Calculated properties

With rev-vdW-DF2, we obtain for the band of the bend of OH bonded to Si (the higher in wavenumber of 2 such; one mode per cell) at the reacting site before the step O-H* + HfCl4 → O-HfCl3* + HCl on amorphous SiO2 with 4.1 OH per nm² (1.5 nm² cell) (remark: not checked against measurements; one small patch, and a learned potential made the glass) an infrared intensity (per cell, field normal to the surface) of 12 km/mol.
Calculations on a Sn substitutional on Hf complexed with an interstitial N atom (Sn$_{Hf}$–N$_{i}$) in baddeleyite-type hafnium oxide (charge +1, atom: N with 2 O at 1.46 to 1.52 Å and 2 Hf at 2.15 to 2.43 Å, part of the defect) with PBEsol ΔSCF on r2SCAN geometries (remark: such values missed their lab check) yield a core-level N 1s binding-energy shift (relative to N on O's site at charge -1) of 5.28 eV.
With transition-state theory on r2SCAN+rVV10, we obtain for the etch step (*Si)2(*SiH)Si(NH2) + HCl(g) → (*Si)2SiCl(NH2) + *SiH2 (HCl breaking the Si-Si dimer bond) on Si(100)-(2×1), with one H on each dimer atom (1.18 nm² cell) (remark: this method missed its lab check on barriers; a higher saddle may lie on the way) a log10 of the rate of crossing the barrier in s⁻¹ (from the gas at 1 Torr, per free site, 25 °C) of -9.6, a log10 of the rate of crossing the barrier in s⁻¹ (from the gas at 1 Torr, per free site, 250 °C) of -4.4 and a log10 of the rate of crossing the barrier in s⁻¹ (from the gas at 1 Torr, per free site, 600 °C) of -1.5.
Calculations on a Ca substitutional on Al complexed with a N substitutional on O (Ca$_{Al}$–N$_{O}$) in sapphire (alumina) (lowest formation energy configuration for each q) with DD-r2SCAN (remark: the pair may not be bound; not checked against measurements) yield a lowest principal value of the elastic dipole (positive if it expands the crystal) (charge -2, Fermi level at the valence band top) of 11.6 eV, a middle principal value of the elastic dipole (positive if it expands the crystal) (charge -2, Fermi level at the valence band top) of 38.3 eV and a highest principal value of the elastic dipole (positive if it expands the crystal) (charge -2, Fermi level at the valence band top) of 39.1 eV.